Formula; Symmetry; Case; Theory; Remark; Result; expt.
ordered Hf0.2Ti0.8N; I4/mmm, tetragonal; bismuth substituting for hafnium, on 1 of 5 sublattice sites; TM; doubtful: it includes the strain energy of another functional's geometry; substitution energy 8.79 eV; -
ordered In0.5Ga0.5Ag3; P4/mmm, tetragonal; -; AM05; -; density of states within about 0.4 eV of the Fermi level 0.306 states/eV per atom; -
AuCu14Zn; Amm2; neutral Cu vacancy (site 1 of 7), 48-atom cell; HSE06 hybrid DFT; -; density of states within about 0.4 eV of the Fermi level 0.226 states/eV per atom; -
Ni2InSn2; -; (100)-cut slab, t_film ≈ 9 Å, surface ∥ parent {100}_tet, Si replacing the outermost Sn; HISS+SOC; -; calculated band gap 0.00 eV; -
Ba2Sb2As3P; P1; -; MACE-MPA-0 (machine-learned potential); -; "transverse speed of sound in a polycrystal 1.668 km/s; elastic Debye temperature 177.7 K"; -
Ti2ZnAl3; Cmmm; (100) surface, 3.8 Å film; DFT-LDA; doubtful: it includes the strain energy of another functional's geometry; surface energy 2.23 J/m2; -
Ca2ZrSnP2N2; P2/m, monoclinic; -; MACE-MPA-0 (machine-learned potential); -; "shear modulus (Hill average) 56.34 GPa; Young's modulus (Hill average) 140.5 GPa; highest zone-centre vibration of the computed cell 425.5 cm⁻¹; Poisson's ratio (Hill average) 0.247; longitudinal speed of sound in a polycrystal 6.199 km/s; transverse speed of sound in a polycrystal 3.594 km/s"; -
PbGe3Si4C4Sn4; C2, monoclinic; -; r2SCAN meta-GGA; -; energy of mixing from GeSiCSn and PbSiCSn in the I212121 structure 29.09 meV/atom; -
half-Heusler HfRhAs; F-43m, cubic; -; DFT-LDA; -; calculated band gap 0.50 eV; -
SiO2; R-3; -; HSE06 hybrid DFT; -; "calculated widest gap near the Fermi level 7.367 eV; calculated gap between filled and empty levels 7.367 eV"; SiO2 (amorphous, fused silica): band gap 9.0 eV (298 K)
Cs2RbFeF6; Fm-3m; neutral Li interstitial, 30-atom cell; DFT (PBEsol); -; "calculated widest gap near the Fermi level 1.542 eV; calculated gap between filled and empty levels 0.000 eV"; -
antifluorite Mg2C; -; (111) surface, 18.8-Å-thick slab; BEEF-vdW; -; ionization energy 3.20 eV; -
AgPdAuSn4; P2/m, monoclinic; -; DFT-LDA; -; calculated band gap 0.00 eV; -
ordered Ge0.5Si0.5O2; P21/c, monoclinic; (001) surface, 9.4-Å-thick slab; rev-vdW-DF2; -; ionization energy 7.35 eV; -
FeNi2; I4/mmm, tetragonal; (110) surface, 3.5-Å-thick slab; WC; -; "density of states within about 0.2 eV of the Fermi level 1.096 states/eV per atom; spin polarisation near the Fermi level -65.02 %; largest spin moment on one atom 3.055 μB"; -
Cu3Au-type PtCu3; -; -; optB86b-vdW; -; density of states within about 0.4 eV of the Fermi level 0.499 states/eV per atom; -
cubic Cu3N; -; vanadium substituting for copper, on 1 of 24 sublattice sites; DFT (PBEsol); doubtful: the moment doesn't fit the electron count, so bands are partly filled on this k-mesh; "net spin moment of the cell 2.386 μB; largest spin moment on one atom 1.399 μB"; -
InAl5N5As; P3m1, trigonal; carbon substituting for nitrogen (site 1 of 5), on 1 of 15 sublattice sites; DFT (PBEsol); -; density of states within about 0.4 eV of the Fermi level 0.074 states/eV per atom; -
wurtzite-stannite Cu2CdSiS4; -; tellurium substituting for sulfur (site 2 of 3), on 1 of 16 sublattice sites; DFT-LDA; -; "calculated widest gap near the Fermi level 0.630 eV; calculated gap between filled and empty levels 0.630 eV"; undoped Cu2CdSiS4 (wurtz-stannite, Pmn21): band gap 2.45 eV (300 K, indirect)
Y2Hf2N3; C2/m, monoclinic; neutral yttrium vacancy defect, calculated in a cell of 35 atoms; DFT (PBEsol); -; density of states within about 0.4 eV of the Fermi level 0.387 states/eV per atom; -
Mg3IrZn8; P3m1; neutral Zn vacancy (site 3 of 4), 36-atom cell; DFT-LDA; -; density of states within about 0.4 eV of the Fermi level 0.258 states/eV per atom; -
Pd5SnSe2; -; sheet; HSE06 hybrid DFT; -; calculated gap between filled and empty levels 0.000 eV; -
Mg5Y; R32; neutral Y vacancy, 24-atom cell; r2SCAN meta-GGA; -; "mean outward shift of the defect site's first shell of neighbours -0.061 Å; largest shift of a host atom 0.116 Å"; -
VPdAu; I4mm; -; HSE06 hybrid DFT; -; "density of states within about 0.2 eV of the Fermi level 0.751 states/eV per atom; mean Fermi velocity 4.138 10⁵ m/s"; -